a free-standing (101) film of 4 cation layers cut from anatase (I41/amd) TiO2, 2×1 cell, with 4 H2O taken up on each face per 39 Å² cell
functional: r2SCAN+rVV10
remark: not checked against measurements
spacing between cation layers 1 and 2 (counted from the surface, mean of both faces): 3.517 Å
spacing between cation layers 2 and 3 (counted from the surface, mean of both faces): 3.501 Å

free-standing α-Ga2O3(10-10) slab (corundum, R-3c) with 7 cation layers, Miller indices referred to a 5.0 × 5.0 × 13.4 Å cell, clean surface
functional: r2SCAN+rVV10
remark: not checked against measurements
spacing between cation layers 1 and 2 (counted from the surface, mean of both faces): 1.196 Å
spacing between cation layers 2 and 3 (counted from the surface, mean of both faces): 1.606 Å
spacing between cation layers 3 and 4 (counted from the surface, mean of both faces): 1.412 Å

a free-standing (001) film of 6 cation layers cut from tetragonal (P42/nmc) HfO2, indexed on a 3.6 × 3.6 × 5.2 Å cell, at -3% biaxial strain, bare
functional: r2SCAN+rVV10
remark: not checked against measurements
spacing between cation layers 1 and 2 (counted from the surface, mean of both faces): 2.673 Å
spacing between cation layers 2 and 3 (counted from the surface, mean of both faces): 2.645 Å
spacing between cation layers 3 and 4 (counted from the surface, mean of both faces): 2.637 Å

unsupported (111) nanosheet comprising 5 cationic layers of orthorhombic Pca21-Hf0.5Zr0.5O2, 6 H2O adsorbed for every 45 Å² of each face, alternately stacked Hf and Zr planes, polar direction parallel to c
functional: r2SCAN+rVV10
remark: not checked against measurements
spacing between cation layers 1 and 2 (counted from the polarization's positive face): 2.973 Å
spacing between cation layers 2 and 3 (counted from the polarization's positive face): 2.967 Å
spacing between cation layers 3 and 4 (counted from the polarization's positive face): 2.965 Å
spacing between cation layers 4 and 5 (counted from the polarization's positive face): 2.957 Å